Calculated properties

Task: estimate the PET-OMAD-S (machine-learned potential) result for La2Ni2O7 in Fd-3m.
Answer: incompressibility 139 GPa

Task: estimate the GGA-PBEsol result for Ta10Nb3 in P-1 (at 3 GPa).
Answer: volume per atom 17.4 A^3/atom

Q: What does B3LYP give for the calcium zinc oxide CaZn2O3 in #71 (at 15 GPa)?
A: The computed lowest direct bandgap is 4.447 eV.

Q: What does GGA-PBEsol give for stannite Cu2CdGeSe4 in I-42m?
A: The ΔEf is -0.32 eV atom⁻¹.